Computed values

At the HISS level, N on O's site in amorphous In-Ga-Zn oxide (In:Ga:Zn = 1:2:1) (at an O site originally bonded to Ga at 1.82 Å, Ga at 1.90 Å, In at 2.20 Å) (remark: a learned potential made the glass; not checked against measurements, and a related check on crystals missed; one site in one model) shows a ΔE_rxn of O vacancy filling (½N2 reference, charge 0 → -1, E_F = E_C, negative when favored) of -0.39 eV and a ΔE_rxn of O vacancy filling (½N2 reference, charge +2 → -1, E_F = E_C, negative when favored) of -1.14 eV.
According to r2SCAN+rVV10, a free-standing (100) slab of tetragonal (P42/nmc) ZrO2 with 8 cation layers (3.6 × 3.6 × 5.2 Å cell setting, each surface with 1 × (2 N in place of 3 O) per 37 Å² cell) (remark: not checked against measurements; it may have no barrier to the lower form; only metastable) has an average bond length in cation layer 1 from the surface (averaged over both surfaces) of 2.065 Å, an average bond length in cation layer 2 from the surface (averaged over both surfaces) of 2.135 Å, an average bond length in cation layer 3 from the surface (averaged over both surfaces) of 2.189 Å and an average bond length in cation layer 4 from the surface (averaged over both surfaces) of 2.160 Å.
According to ωB97M-V//r2SCAN+rVV10, a neutral Al atom on Ga's site in c(4×4)β reconstruction of clean GaAs(001) (A = 1.28 nm² per surface cell) (remark: r2SCAN+rVV10 missed its lab check) has a segregation energy from the ninth atomic layer to the third atomic layer (negative if favourable) of 0.01 eV, a segregation energy from the ninth atomic layer to the fifth atomic layer (negative if favourable) of -0.01 eV and a segregation energy from the ninth atomic layer to the seventh atomic layer (negative if favourable) of 0.00 eV.
According to PBE0-D3(BJ)//ωB97X-D3(BJ), Cu–Cl bond scission on electron attachment to gas-phase CuCl giving Cu⁻ and neutral Cl (remark: not checked against measurements) has a minimum energy thermochemically required for the reaction at 0 K of 2.53 eV.
According to vdW-DF2, SiH3Cl adsorbed on the bare (111) facet of Cu (coverage 1.14 per nm², reacted: split into SiH2Cl (on Cu) and H (on Cu), 1 Si-H bond opened) (remark: the same calculation in r2SCAN+rVV10 missed its lab check; other products may be lower) has an E_ads for reactive adsorption from the gas phase (negative if exothermic) of 0.04 eV.
According to LAK on r2SCAN geometries, an O atom (bonded to 3 In and 1 Ga; 3.15 Å from the defect) at an O vacancy holding one H (charge +1; as H on metal; the missing O was bonded to 2 Ga and 1 Zn; nearest metals Ga at 1.9 Å, Zn at 1.9 Å, Ga at 2.4 Å, Ga at 2.4 Å and Ga at 3.4 Å) in amorphous phase of In-Ga-Zn-O with 2:1:1 cation stoichiometry (remark: such values missed their lab check; a learned potential made the glass) has a ¹⁷O quadrupole coupling constant (C_Q) of -2.07 MHz.
At the PBE0-D3(BJ)//ωB97X-D3(BJ) level, the gas-phase reaction CH3CH2OH + Si(OCH3)(OSiH3)3 → Si(OH)(OSiH3)3 + CH3CH2OCH3 (second reactant: a molecular model of a methoxy group; surface modeled: silica) (remark: not checked against measurements) shows an enthalpy of the singlet transition state relative to the separated reactants at 298 K of 264.3 kJ/mol.
At the TASK on r2SCAN+rVV10 geometries level, a short-circuited Au(001)/KNbO3(001)/Au(001) capacitor with a tetragonal P4mm film (17 cation planes thick, ending in NbO2, fcc Au strained to fit the film, abrupt single-domain model) (remark: the same calculation in r2SCAN+rVV10 missed its lab check; sensitive to the k-mesh; carriers spilled into the film in r2SCAN+rVV10, so barriers and fields reflect a pinned band edge, not the interface; includes any change in the interface's bonding) shows a switching-induced shift of the electron injection barrier (P away from minus toward the electrode) of 0.05 eV.
According to HSE06 on r2SCAN geometries, a Zn atom (bonded to 4 O; 2.44 Å from the defect) at interstitial H (charge +1; as a hydroxyl; nearest metals Zn at 2.4 Å, Zn at 2.5 Å, Zn at 2.5 Å, Zn at 2.6 Å and Zn at 2.6 Å) in amorphous Ga-Zn oxide (Ga:Zn = 1:5) (remark: such values missed their lab check; a learned potential made the glass) has a ⁶⁷Zn quadrupolar coupling constant C_Q of -19.2 MHz.
According to r2SCAN+rVV10, the reaction O-H* + Ru(EtCp)2 → O-Ru(EtCp)* + EtCpH (Ru(EtCp)2 = bis(ethylcyclopentadienyl)ruthenium) at a full inhibitor layer of butanethiol (bound by BuSH + OH* → C4H9S* + H2O; 2.7 per nm²), less one molecule per cell, on amorphous TiO2 with 4.1 OH per 100 Å² of surface (A = 1.46 nm² per cell) (remark: one patch of a glass that a learned potential made) has a TS bond length of the reacting H–C pair of 1.58 Å, a TS bond length of the reacting Ru–O pair of 2.26 Å, a TS bond length of the reacting O–H pair of 1.11 Å, a r_TS(Ru–C), shortest of 5 reacting contacts of 2.11 Å and a reacting Ru-C distance at the transition state, longest of 5 of 2.98 Å.
According to DFT-PBEsol, the scandium nickel germanide Sc9Ni5Ge8 in No. 71 (relaxed using the r2SCAN functional, a the shortest axis and c the longest) has a resistivity–mean free path product for transport along a, constant-λ approximation of 14.5 ×10⁻¹⁶ Ω m², a (ρ₀λ)_b, constant mean free path of 34.9 ×10⁻¹⁶ Ω m², a (ρ₀λ)_c, constant mean free path of 58.2 ×10⁻¹⁶ Ω m² and a ρ·λ (constant-MFP model, with ρ taken as 3/Tr σ) of 26.2 ×10⁻¹⁶ Ω m².
According to ωB97M-V/SMD//B3LYP-D4, the first transition state in the aqueous oxidation of the Si-P bond of SiH2(OH)-PH2 (a cluster model of phosphorus-doped silicon) by H2O2 (3 further explicit waters, etchant at 1 mol/L, multistep oxidation; at this point: Si-O forms and H transfer) has a Si-P WBO (bond to leaving group) of 0.87, an intrinsic atomic orbital (IAO) charge on the Si center of 1.03 e, an intrinsic atomic orbital (IAO) charge of the departing phosphorus of -0.21 e and a Si-O WBO (bond being formed) of 0.33.